First-principles data

- Ga2Al3N3P2 (No. 160): LDA density of electronic states g(E) within roughly 0.4 eV on either side of the Fermi level 0.086 states/eV per atom
- wurtzite magnesium selenide (No. 186), Ge substitutional on Se, 1/24 substitution: AM05 calculated width of the largest electronic gap close to EF 0.957 eV, calculated ε(lowest unoccupied) − ε(highest occupied) 0.000 eV; vs experiment: undoped MgSe (zinc blende, F-43m): band gap = 4.05 eV (300 K)